Q: What does PBEsol give for the (010) surface of ordered Cd<sub>0.2</sub>Hg<sub>0.8</sub>S (Cm) (8.3 Å film)?
A: The surface energy γ is 0.26 J/m^2.

Task: estimate the WC result for the (111) surface of bcc V (16.2 Å film) (remark: doubtful: it includes the strain energy of another functional's geometry).
Answer: surface energy γ 2.90 J/m^2
As measured, V (bcc, Im-3m) has a mean surface energy of 2.5 J/m².

Q: What does HSE06 give for the (101) surface of CoNi5 (P4/mmm) (7.1 Å film) (remark: doubtful: it includes the strain energy of another functional's geometry)?
A: The surface energy γ is 1.56 J/m^2.

Q: What does r²SCAN give for the (10-10) surface of TaWCo<sub>4</sub> (P-3m1) (8.1 Å film) (remark: doubtful: it includes the strain energy of another functional's geometry)?
A: The surface energy γ is 3.09 J/m^2.

Task: estimate the r²SCAN result for the (100) surface of BaCoO<sub>3</sub> (Cmcm) (8.5 Å film).
Answer: surface energy γ 0.68 J/m^2

Q: What does PET-OMAD-S (machine-learned potential) give for the (110) surface of Sr4YTe5 (I4/m) (7.2 Å film)?
A: The surface energy γ is 0.46 J/m^2.

Task: estimate the MACE-MPA-0 (machine-learned potential) result for the (10-10) surface of ZrPdAg (P6<sub>3</sub>/mmc) (12.3 Å film).
Answer: surface energy γ 1.63 J/m^2

Task: estimate the rMS-RPBEl result for the (110) surface of TaVWSi6 (Fmm2) (7.9 Å film) (remark: doubtful: it includes the strain energy of another functional's geometry).
Answer: surface energy γ 2.46 J/m^2

Q: What does mBEEF give for the (101) surface of Ta<sub>5</sub>RhPt<sub>4</sub> (P4/mmm) (11.1 Å film) (remark: doubtful: it includes the strain energy of another functional's geometry)?
A: The surface energy γ is 2.88 J/m^2.

Q: What does r²SCAN give for the (0001) surface of Mn<sub>3</sub>Ga<sub>4</sub> (R-3m) (6.5 Å film) (remark: doubtful: it includes the strain energy of another functional's geometry)?
A: The surface energy γ is 1.27 J/m^2.

Task: estimate the r²SCAN result for the (010) surface of In<sub>2</sub>AlSb<sub>3</sub> (Imm2) (20.3 Å film).
Answer: surface energy γ 0.46 J/m^2

Task: estimate the r²SCAN result for the (010) surface of FePd2Ni6 (C2/m) (7.1 Å film).
Answer: surface energy γ 2.28 J/m^2

Q: What does SevenNet-0 (machine-learned potential) give for the (001) surface of Cr<sub>2</sub>Al<sub>3</sub> (P4<sub>1</sub>32) (6.5 Å film)?
A: The surface energy γ is 1.79 J/m^2.

Q: What does PBEsol give for the (110) surface of Co (Fm-3m) (3.7 Å film)?
A: The surface energy γ is 2.90 J/m^2.
Experimentally, Co (Fm-3m) has a mean surface energy of 1.95 J/m² (solid at melting point).

Task: estimate the HISS result for the (101) surface of ScW (P4/nmm) (11.8 Å film) (remark: doubtful: it includes the strain energy of another functional's geometry).
Answer: surface energy γ 2.25 J/m^2

Q: What does LDA give for the (0001) surface of Au<sub>4</sub>In<sub>2</sub>Sb (R-3m) (13.2 Å film) (remark: doubtful: it includes the strain energy of another functional's geometry)?
A: The surface energy γ is 1.39 J/m^2.

Q: What does PBEsol give for the (110) surface of CaZnP (C2/m) (7.4 Å film)?
A: The surface energy γ is 1.12 J/m^2.

Q: What does BEEF-vdW give for the (101) surface of PtSn<sub>4</sub> (P4/nbm) (8.5 Å film) (remark: doubtful: it includes the strain energy of another functional's geometry)?
A: The surface energy γ is 0.51 J/m^2.

Q: What does r²SCAN give for the (010) surface of Pd<sub>6</sub>AgZn<sub>2</sub> (Fmmm) (10.9 Å film)?
A: The surface energy γ is 1.63 J/m^2.

Task: estimate the PET-OMat-S (machine-learned potential) result for the (100) surface of K2LaReN4 (I-4) (6.1 Å film).
Answer: surface energy γ 0.18 J/m^2

Q: What does r²SCAN give for the (010) surface of RuAl2 (Fddd) (10.0 Å film)?
A: The surface energy γ is 2.59 J/m^2.

Task: estimate the PET-OMat-S (machine-learned potential) result for the (100) surface of Zr5Ru (C2/m) (10.2 Å film).
Answer: surface energy γ 1.38 J/m^2

Q: What does HSE06 give for the (11-20) surface of Pb3CdS2Se2 (R-3m) (6.2 Å film)?
A: The surface energy γ is 0.39 J/m^2.

Task: estimate the r²SCAN result for the (11-20) surface of B<sub>5</sub>P<sub>2</sub>AsSb<sub>2</sub> (R3m) (5.2 Å film).
Answer: surface energy γ 1.32 J/m^2

Q: What does r²SCAN give for the (0001) surface of CsMo<sub>3</sub>S<sub>3</sub> (P6<sub>3</sub>/m) (8.8 Å film)?
A: The surface energy γ is 0.92 J/m^2.

Task: estimate the optPBE-vdW result for the (100) surface of Li<sub>2</sub>PbGeSe<sub>4</sub> (I-42m) (3.4 Å film) (remark: doubtful: it includes the strain energy of another functional's geometry).
Answer: surface energy γ 0.41 J/m^2

Q: What does PBEsol give for the (100) surface of ordered In<sub>0.25</sub>Ga<sub>0.25</sub>Al<sub>0.5</sub>P (I-42m) (5.6 Å film)?
A: The surface energy γ is 1.03 J/m^2.

Q: What does PBEsol give for the (100) surface of MgLaCuGa<sub>2</sub> (I-4m2) (4.3 Å film)?
A: The surface energy γ is 1.13 J/m^2.

Q: What does LDA give for the (11-20) surface of BaAu<sub>3</sub>Si (R3m) (16.9 Å film) (remark: doubtful: it includes the strain energy of another functional's geometry)?
A: The surface energy γ is 1.26 J/m^2.

Task: estimate the r2SCAN+D3(BJ) result for the (100) surface of ordered AgGaS<sub>0.5</sub>Se<sub>1.5</sub> (C2) (16.3 Å film).
Answer: surface energy γ 0.83 J/m^2

Task: estimate the r²SCAN result for the (010) surface of RbHgF<sub>2</sub>Br (P2<sub>1</sub>/m) (7.3 Å film).
Answer: surface energy γ 0.18 J/m^2

Q: What does PBEsol give for the (110) surface of Ca<sub>4</sub>YSe<sub>5</sub> (I4/m) (13.0 Å film)?
A: The surface energy γ is 0.69 J/m^2.